[r²SCAN] hexagonal GaAuPt3Ba (space group No. 187): magnitude of e²qQ/h at the Ga site = 41.1 MHz, frequency of the uppermost Ga NQR line = 20.5 MHz
[r2SCAN+rVV10] monoclinic PbTl2Ge2S6 (space group No. 15): magnitude of e²qQ/h at the Ge site = 29.4 MHz, frequency of the uppermost Ge NQR line = 4.63 MHz
[r²SCAN] K2SrCdF6 (space group P21/c): magnitude of e²qQ/h at the Sr site = 12.1 MHz, frequency of the uppermost Sr NQR line = 1.99 MHz, main component Vzz of the EFG tensor at Cd = 1.28 ×10²¹ V/m², Cd quadrupolar asymmetry parameter ηQ = 0.60
[r²SCAN] Pb4Ti2Ta2O13 (space group Imm2): magnitude of e²qQ/h at the Ta site = 862 MHz, frequency of the uppermost Ta NQR line = 183 MHz